Ni-Al compound NiAl (#221), Y solute, element-rich limits at μ_i = μ_i(pure element) or where a vacancy formation energy reaches zero, other compounds neglected | optB86b-vdW on r2SCAN geometries (remark: the same calculation in r2SCAN missed its lab check) | equilibrium activation energy Q for diffusion via Al vacancies in the Ni-rich limit, measured from its lowest-energy site: 2.21 eV | equilibrium activation energy Q for diffusion via Al vacancies in the Al-rich limit, measured from its lowest-energy site: 3.27 eV
tungsten carbide W2C (#162), substitutional beryllium on the carbon site, lowest-energy inequivalent site, rich limits bounded by the elemental phases or spontaneous vacancy formation, competing compounds not considered | DFT (r2SCAN) (remark: not checked against measurements) | Be impurity formation energy in the W-rich limit, referenced to bulk Be: 1.53 eV | Be impurity formation energy in the C-rich limit, referenced to bulk Be: 1.61 eV
BN, primary knock-on boron atom, h-BN structure, bonded to 3 N, 192-atom cell, 0 K, r2SCAN+rVV10 lattice parameters, PKA direction [-0.54 -0.46 1 0.4] in four-index notation, 43° off-bond, 0.8 Å impact parameter on the B atom 5.0 Å ahead, individual trajectory, recoil energy 32.6 eV | RPBE on r2SCAN geometries (remark: not checked against measurements; run without spin, though a magnetic state lies lower) | stored defect energy after relaxation: 13.59 eV
amorphous In-Ga-O with In:Ga = 2:1, In atom (bonded to 5 O; to 6 O without the defect; 2.90 Å from the defect) at an O vacancy holding one H (charge -1; as H on metal; the missing O was bonded to 1 In and 2 Ga; nearest metals Ga at 1.7 Å, Ga at 1.9 Å, In at 1.9 Å, In at 3.2 Å and In at 3.3 Å) | DFT (r2SCAN) (remark: not checked against measurements; a learned potential made the glass; it may ionize in a larger cell; metals trap two of the electrons, and in HSE06 such forms are almost never as stable as charge +1; without the cell's charged background, about 0.2 eV higher per unit of positive charge; with the core hole its sign may differ) | ΔE_B(In 1s, initial state) with respect to the pristine-film In average: 0.27 eV | defect-induced initial-state shift in the In 1s binding energy of the same atom: 0.38 eV